Calculated properties

| formula | space group | method | remark | computed band gap [eV] | measured |
|---|---|---|---|---|---|
| lithium gallium carbide (Li2GaC3) | P-3m1 | r2SCAN meta-GGA | - | 0.00 | - |
| RuBO3 | R-3c | HSE06 hybrid DFT | - | 2.30 | - |
| magnesium zinc oxide (MgZnO2) | P-4m2 | HSEsol | - | 3.66 | Mg0.5Zn0.5O (alloy): band gap = 4.5 eV (film) |
| intermetallic Fe8Co7Cu | Pm-3m | r2SCAN meta-GGA | - | 0.00 | - |
| indium aluminum selenide (InAlSe3) | R3m | r2SCAN+rVV10 | - | 1.48 | - |
| intermetallic Y4ScRu3 | P4/mmm | r2SCAN meta-GGA | - | 0.00 | - |
| barium calcium tin oxide (Ba4Ca2Sn9O24) | C2/m | r2SCAN meta-GGA | - | 2.90 | - |
| Li2GaGeO3N | Pmn2_1 | HSE06 hybrid DFT | - | 3.38 | - |
| titanium tellurite (TiTe3O8) | Ia-3 | HSE06+D3 | - | 4.14 | - |
| CsIn2SbAs | I4mm | r2SCAN meta-GGA | - | 0.00 | - |
| tribarium silicate (Ba3SiO5) | I4/mcm | G0W0 with spin-orbit coupling | - | 5.71 | - |
| thallium erbium indium oxide (Tl3Er7In6O24) | R-3 | HSE06 hybrid DFT | 4f levels left out | 2.65 | - |